Simulation summary

According to HSE06 on r2SCAN geometries, an O atom (bonded to 2 In and 1 Ga; to 2 In, 1 Ga and 1 Zn without the defect; 2.97 Å from the defect) at interstitial H (charge -1; as H on metal; nearest metals Zn at 1.8 Å, In at 1.9 Å, Zn at 2.7 Å, Ga at 2.7 Å and In at 2.8 Å) in amorphous InGaZnO4 of low density (5.24 g/cm³) (remark: such values missed their lab check; a learned potential made the glass; usually not the lowest form at this charge; includes a lasting rearrangement of the glass) has an oxygen-17 quadrupolar coupling C_Q of 2.69 MHz.